Simulation summary

r2SCAN+U+rVV10 gives MgCoBr4 (C2/m) a quadrupole coupling size (Co) of 84.2 MHz and a highest NQR line (Co) of 18.0 MHz.
r²SCAN predicts that Y2FeAuC (P4/mmm) has an interband ε2 (3 eV) of 9.1 and an interband ε2 (5 eV) of 6.6.
r2SCAN+rVV10 gives CsRbPdBr4 (Pmmm) a distance to the next valence band of 0.00 eV.
HSE06 gives YSeI (Pmmn) a theoretical band gap of 3.06 eV.
r2SCAN+rVV10 predicts that FeZr6Cl14 (Cmce) has an electron mass (along b) of 16 m_e, an electron mass (along a) of 30 m_e and an electron mass (along c) of 32 m_e.
r2SCAN+rVV10 predicts that Fr2TaAt6 (I4/mmm) has a nearest neighbours (Ta–At) of 2.87 Å and a nearest neighbours (Fr–At) of 4.15 Å.
HSE06 predicts that YCmSe3 (Cmcm) has a theoretical band gap of 1.20 eV.
r²SCAN gives TiIrAl (P-62m) a volume of 15.1 Å³/atom.
r2SCAN+rVV10 gives C5H5AgClN5O4 (P-1) a distance to the next valence band of 0.23 eV.
r2SCAN+rVV10 predicts that K4AuBr2Cl (P2/m) has a mean Bader charge (K) of 0.83 e, a mean Bader charge (Au) of -0.79 e, a mean Bader charge (Br) of -0.83 e and a mean Bader charge (Cl) of -0.86 e.
HSE06 predicts that SrMn(PO4)2 (P-1) has a theoretical least direct gap of 2.15 eV.
r²SCAN predicts that Na3MoH8 (I-42m) has a mean Bader basin volume (Na) of 9.7 Å³, a mean Bader basin volume (Mo) of 13.7 Å³ and a mean Bader basin volume (H) of 10.2 Å³.